DFT results

Within r2SCAN+rVV10, TlLaMgBr₆ [P3̄1c] is found to have a field gradient Vzz (Tl) of 0.00 ×10²¹ V/m², a field gradient Vzz (La) of 3.61 ×10²¹ V/m², a field gradient's asymmetry (La) of 0.00, a quadrupole coupling size (La) of 18.0 MHz, a highest NQR line (La) of 3.85 MHz and a field gradient Vzz (Mg) of -0.138 ×10²¹ V/m². Within DFT-r2SCAN, La₁₁Pd₄Ag₉ [Cmmm] is found to have a field gradient Vzz (Pd) of 8.88 ×10²¹ V/m², a field gradient's asymmetry (Pd) of 0.24, a quadrupole coupling size (Pd) of 142 MHz and a highest NQR line (Pd) of 42.0 MHz. Within r2SCAN+rVV10, FeOTe [Pmma] is found to have a field gradient Vzz (Te) of -49.3 ×10²¹ V/m² and a field gradient's asymmetry (Te) of 0.36. TiNb₃O₆ [R3̄] was studied in r2SCAN+U, where its field gradient Vzz (Ti) equals 1.57 ×10²¹ V/m², its field gradient's asymmetry (Ti) equals 0.00, its quadrupole coupling size (Ti) equals 9.38 MHz, its highest NQR line (Ti) equals 2.01 MHz, its field gradient Vzz (Nb) equals 6.77 ×10²¹ V/m² and its field gradient's asymmetry (Nb) equals 0.93. Within DFT-r2SCAN, tetragonal CuRh₂O₄ is found to have a field gradient Vzz (O) of -0.61 ×10²¹ V/m², a field gradient's asymmetry (O) of 0.93, a quadrupole coupling size (O) of 0.378 MHz and a highest NQR line (O) of 0.101 MHz. Ag₃VCl₂F₆ [C2/m] was studied in DFT-r2SCAN, where its field gradient Vzz (V) equals -2.43 ×10²¹ V/m², its field gradient's asymmetry (V) equals 0.18, its quadrupole coupling size (V) equals 3.05 MHz, its highest NQR line (V) equals 0.652 MHz, its field gradient Vzz (Cl) equals 8.68 ×10²¹ V/m² and its field gradient's asymmetry (Cl) equals 0.75. Within DFT-r2SCAN, Zr₂VNi₄As₄ [Pm] is found to have a field gradient Vzz (V) of 0.86 ×10²¹ V/m², a field gradient's asymmetry (V) of 0.85, a quadrupole coupling size (V) of 1.08 MHz and a highest NQR line (V) of 0.214 MHz. Y₆MgIn [P4/mmm] was studied in DFT-r2SCAN, where its field gradient Vzz (Mg) equals -0.30 ×10²¹ V/m², its field gradient's asymmetry (Mg) equals 0.00, its quadrupole coupling size (Mg) equals 1.46 MHz, its highest NQR line (Mg) equals 0.437 MHz, its field gradient Vzz (In) equals 0.86 ×10²¹ V/m² and its field gradient's asymmetry (In) equals 0.00. LaY₂Cu₂ [P4/mbm] was studied in DFT-r2SCAN, where its field gradient Vzz (La) equals 7.57 ×10²¹ V/m², its field gradient's asymmetry (La) equals 0.00, its quadrupole coupling size (La) equals 37.7 MHz, its highest NQR line (La) equals 8.08 MHz, its field gradient Vzz (Y) equals 7.44 ×10²¹ V/m² and its field gradient's asymmetry (Y) equals 0.42. Within DFT-r2SCAN, Zr₂RhPt₅ [Pbam] is found to have a field gradient Vzz (Zr) of -0.44 ×10²¹ V/m², a field gradient's asymmetry (Zr) of 0.29, a quadrupole coupling size (Zr) of 1.87 MHz, a highest NQR line (Zr) of 0.551 MHz, a field gradient Vzz (Rh) of -4.28 ×10²¹ V/m² and a field gradient's asymmetry (Rh) of 0.26. SrAl₂Po₄ [Cccm] was studied in r2SCAN+rVV10, where its field gradient Vzz (Sr) equals 1.83 ×10²¹ V/m², its field gradient's asymmetry (Sr) equals 0.63, its quadrupole coupling size (Sr) equals 13.5 MHz, its highest NQR line (Sr) equals 2.18 MHz, its field gradient Vzz (Al) equals -0.127 ×10²¹ V/m² and its field gradient's asymmetry (Al) equals 0.93. CuSnTe₂ [P2/m] was studied in r2SCAN+rVV10, where its field gradient Vzz (Cu) equals 0.87 ×10²¹ V/m², its field gradient's asymmetry (Cu) equals 0.04, its quadrupole coupling size (Cu) equals 4.64 MHz and its highest NQR line (Cu) equals 2.32 MHz.